Calculated properties

Within CAM-B3LYP, Cs₂Tl₂NiPdSe₄ (Pmm2, #25) is found to have a computed band-gap energy of 3.3 eV.

Within MACE-MPA-0 (machine-learned potential), CdPtSi (cadmium platinum silicide) (Pnma, #62) (remark: doubtful: it relaxed to a cell whose proportions differ from the given one's by over 8%; without LO-TO splitting) is found to have a highest phonon wavenumber at q = 0 (without LO–TO splitting) of 291 cm-1.